First-principles data

DFT (r2SCAN) predicts that AgF4Na (I4/mcm) has a formation energy of -1.89 eV per atom. r²SCAN+rVV10 gives BiInS2 (Cmcm) a formation energy of -0.53 eV per atom. DFT (r2SCAN) predicts that LiAg2Ge (Fm-3m) has a formation energy of -0.11 eV per atom. DFT (r2SCAN) gives V5B6 (Cmmm) a formation energy of -0.89 eV per atom. hybrid DFT (HSE06) gives Be6FMg9N7O4 (P1) a formation energy of -1.71 eV per atom. DFT (r2SCAN) gives MgNi (Fd-3m) a formation energy of -0.14 eV per atom. r²SCAN+U predicts that Ca2O6VW (P2_1/c) has a formation energy of -2.85 eV per atom. DFT (r2SCAN) predicts that BiSb2Sc3 (P6_3/mmc) has a formation energy of -1.03 eV per atom. hybrid DFT (HSE06) predicts that PbAs2O6 (P-31m) has a formation energy of -1.28 eV per atom. r²SCAN+U gives LaNpO4 (R-3m) a formation energy of -3.58 eV per atom. DFT (r2SCAN) gives CCr2Mo (Cmcm) a formation energy of 0.08 eV per atom. DFT (r2SCAN) gives CoFeLuSi2 (I-4m2) a formation energy of -0.64 eV per atom. r²SCAN+U predicts that Al2GeMnO6 (R3) has a formation energy of -2.64 eV per atom. r²SCAN+rVV10 gives MgAl3SiP5 (C2221) a formation energy of -0.63 eV per atom. DFT (r2SCAN) predicts that CoSnZr (P-62m) has a formation energy of -0.44 eV per atom. DFT (r2SCAN) gives Cs3GaS3 (C2/m) a formation energy of -1.33 eV per atom.